crystal  symmetry  method  result
pyrite-type RuS2  Pa-3, #205  DFT (r2SCAN)  electron mass in the lightest direction 0.38 mₑ; electron mass in the heaviest direction 0.38 mₑ; electrons' distance to the next band at their edge 1.95 eV; electrons' least distance to the next band, among the states near their edge 1.77 eV; distance from the electrons' edge to the other spin's 0.00 eV; hole mass in the lightest direction 1.82 mₑ
Ag2SiP2  I-42d, #122  a calculation of effective masses (r2SCAN on HSE06's structure, without spin-orbit coupling)  electron mass in the lightest direction 0.16 mₑ; electron mass in the heaviest direction 0.58 mₑ; density-of-states mass of the electrons 0.36 mₑ; electrons' distance to the next band at their edge 1.27 eV; electrons' least distance to the next band, among the states near their edge 0.84 eV; distance from the electrons' edge to the other spin's 0.00 eV